DFT results

## Ba3CoCu2La6 (space group P-31m)
HSE06 results
electronic density of states near the Fermi level (within about 0.4 eV): 1.361 states/eV per atom

## Ge11Sn (space group C222)
rVV10 results
electronic density of states near the Fermi level (within about 0.4 eV): 0.054 states/eV per atom